DFT results

| formula | system | method | remark | log₁₀ of uptake rate on oxidized Ru over SiO2 (lower limit, 250 °C) | log₁₀ of uptake rate on oxidized Ru over SiO2 (lower limit, 350 °C) | upper limit of the base-10 logarithm of the uptake rate on oxidised ruthenium relative to SiO2 at 250 °C | upper limit of the base-10 logarithm of the uptake rate on oxidised ruthenium relative to SiO2 at 350 °C |
|---|---|---|---|---|---|---|---|
| disordered RuO2 layer on Ru(0001), with 3.8 OH per nm² (a model of ruthenium's native oxide) versus amorphous SiO2 with 4.1 OH per nm² | initial uptake of HfCl4 after the inhibitor bis(dimethylamino)dimethylsilane (100 Pa; a full layer wherever it stays), precursor at 10 Pa | transition-state theory on r²SCAN+rVV10 (no better than guessing on published processes) | this method missed its lab check on sticking probabilities; first steps on ideal surfaces, not a film's selectivity; one patch of a glass that a learned potential made; the limits are for a further step that takes 1 s or no time; the slab has a lower form; this approach missed its lab check on selectivity; uptake on SiO2 is rough; uptake on oxidised Ru is rough | -0.8 | -3.1 | 0.2 | 0.7 |